First-principles data

amorphous InGaZnO4, In atom (neighbours O at 2.12, 2.14, 2.21 and 2.31 Å; H at 1.80 Å; nearest metal In at 3.14 Å; 1.8 Å from the defect) at an O vacancy holding one H (charge -1; as H on metal; the missing O was bonded to 2 In and 2 Zn; nearest metals In at 2.0 Å, Zn at 2.0 Å, In at 2.5 Å, Zn at 2.8 Å and Ga at 3.6 Å) | LAK on r2SCAN geometries (remark: such values missed their lab check, which had only other elements; a learned potential made the glass; it may ionize in a larger cell; metals trap two of the electrons, and in HSE06 such forms are almost never as stable as charge +1) | nuclear quadrupole interaction constant C_Q(¹¹⁵In) -298 MHz | asymmetry ηQ of the quadrupole coupling tensor 0.82
Pca21-phase HfO2 doped with 3.12% La and 3.12% Gd (cation-site basis) and containing 1.56% compensating O vacancies (O-site basis), zero stress, single Hf30LaGdO63 SQS, single domain, axis 1 ∥ long axis, axis 3 ∥ P (fluorite reference) | r2SCAN+rVV10 (remark: not checked against measurements) | piezoelectric constant e33 -1.52 C/m² | piezoelectric constant e31 -1.46 C/m² | piezoelectric constant e32 -1.60 C/m² | piezoelectric constant e15 -0.22 C/m² | piezoelectric constant e24 0.58 C/m²
F interstitial in 1:4:1 (In:Ga:Zn) amorphous In-Ga-Zn oxide, site of a twofold-coordinated fluoride anion at charge -1, F–Ga and F–Zn distances of 1.90 and 2.01 Å respectively, Fermi energy at the conduction band edge, with respect to ½F2 | DD-PBE0 (remark: a learned potential made the glass; not checked against measurements; one site in one model) | defect formation energy E^f[X^q] for q = -1 -3.85 eV
amorphous In-Ga-Zn oxide (In:Ga:Zn = 1:1:2), Ga atom (bonded to 5 O at 1.93 to 1.99 Å), defect-free, quenched sample 6 | r²SCAN (remark: such values missed their lab check; a learned potential made the glass) | gallium-71 quadrupolar coupling C_Q 11.2 MHz | asymmetry ηQ of the quadrupole coupling tensor 0.88
monoclinic HfO2, Co replacing Hf, charge -2, spin 3/2, about C1 symmetry, nucleus: Hf with 7 O at 1.97 to 2.29 Å, 3.84 Å from the atom with the most spin | DD-PBE0 on HSE06 geometries (remark: hardly checked against measurements for such a metal; the isotropic part lacks core polarization) | Hf-177 isotropic HFCC 3.08 MHz | ¹⁷⁷Hf anisotropic hyperfine parameter b (A∥ = a + 2b) 0.17 MHz
cubic Cu (space group Fm-3m, no. 225), ruthenium as a solute on the (111) face, unreconstructed stepped (332) surface, 11.7 Å wide terraces, close-packed B steps with triangular microfacets, one first-layer Cu at the step bottom replaced by Ru every 7.6 Å along the step | GGA-PBEsol | Ru magnetic moment 0.0 μ_B
the gas-phase dissociative electron attachment e⁻ + RhF2(OH) → RhF2 + OH⁻ | B2GP-PLYP-D3(BJ)//ωB97X-D3(BJ) (remark: not checked against measurements) | thermochemical threshold at 0 K 0.27 eV
homogeneous gas-phase protolytic reaction between GaF3 and HCl producing GaClF2 and HF | transition-state theory with Eckart tunneling on ωB97M-V//ωB97X-D3(BJ) (remark: this method missed its lab check on rates; overstated, as the saddle lies below the reactants) | base-10 logarithm of the limiting high-pressure rate constant k∞ in cm³ molecule⁻¹ s⁻¹ at 100 °C -9.5 | base-10 logarithm of the limiting high-pressure rate constant k∞ in cm³ molecule⁻¹ s⁻¹ at 200 °C -9.7 | base-10 logarithm of the limiting high-pressure rate constant k∞ in cm³ molecule⁻¹ s⁻¹ at 300 °C -10.1 | base-10 logarithm of the limiting high-pressure rate constant k∞ in cm³ molecule⁻¹ s⁻¹ at 400 °C -10.4
OH-covered Cu2O(100) (5.6 bridging OH per nm²), a model for native Cu oxide, reaction Ru(tmm)(CO)3 → Ru(tmm)(CO)2* + CO (Ru(tmm)(CO)3 = tricarbonyl(trimethylenemethane)ruthenium), A = 1.43 nm², P = 10 Pa | transition-state theory on HSE06-D3(BJ)//r2SCAN+rVV10 (remark: r2SCAN+rVV10 missed its lab check on sticking probabilities; the saddle may be that of another motion) | log10 of the net rate per site in s⁻¹ at 150 °C, ignoring competing reactions -14.2 | log10 of the net rate per site in s⁻¹ at 250 °C, ignoring competing reactions -11.7 | log10 of the net rate per site in s⁻¹ at 350 °C, ignoring competing reactions -10.0 | log10 of the net rate per site in s⁻¹ at 450 °C, ignoring competing reactions -8.8
the gas-phase dissociative ionization e⁻ + Ge(OH)(OtBu) → Ge(OtBu)⁺ + OH + 2 e⁻ | PBE0-D3(BJ)//ωB97X-D3(BJ) (remark: not checked against measurements) | thermochemical threshold at 0 K 10.58 eV
bilayer of α-In2Se3 (fourfold side down) on α-In2Se3 (fourfold side up) midway between AcBbA BcCaB and AcBbA CaAbC stacking, bottom-up stacking notation, uppercase anions, clamped-ion calculation in an external out-of-plane field D/ε0 (up is positive) | rev-vdW-DF2 (remark: not checked against measurements) | energy relative to AcBbA BcCaB stacking at 2 V/nm 20.18 meV per unit cell
Cl atom loss from gaseous AsCl2(NCO) to form AsCl(NCO) | B2GP-PLYP-D3(BJ)//ωB97X-D3(BJ) (remark: not checked against measurements) | dissociation energy at 0 K 3.13 eV
gaseous Ni(acac)2, name: bis(acetylacetonato)nickel | B2GP-PLYP-D3(BJ)//ωB97X-D3(BJ) (remark: a ground state's spin is unsure) | triplet energy relative to the singlet (without ZPE) -0.16 eV
substitutional defect I_Se in an unsupported InSe sheet one monolayer thick | dielectric-dependent range-separated hybrid r2SCAN (remark: a shallow level, mostly set by the cell's size; depends on the cell's size; such values missed their lab check) | (+/0) donor level above the valence band 2.44 eV | (+/0) donor level below the conduction band 0.74 eV | vacuum-referenced (+1/0) charge transition level -4.50 eV
two-atom system of uncharged S and Tl in free space, minimum-energy electronic state among those found | scalar-relativistic r2SCAN | HOMO energy at 1.3 Å -4.28 eV | HOMO energy at 1.4 Å -4.56 eV | HOMO energy at 1.5 Å -4.87 eV | HOMO energy at 1.6 Å -5.19 eV | HOMO energy at 1.8 Å -5.78 eV | HOMO energy at 2 Å -6.24 eV
tetragonal Pt2Si (space group I4/mmm, no. 139), native Si interstitial, non-split, open-site interstitial, lowest E_f of those found | RPBE + dilute-defect thermodynamics with r2SCAN vibrations (remark: not checked against measurements) | log10 ceq (per lattice site) at 400 °C, stoichiometric composition -18.7 | log₁₀ of the thermal-equilibrium defect concentration per lattice site at 400 °C for an 0.2 at.% Pt excess -24.6 | log₁₀ of the thermal-equilibrium defect concentration per lattice site at 400 °C for an 0.2 at.% Si excess -8.0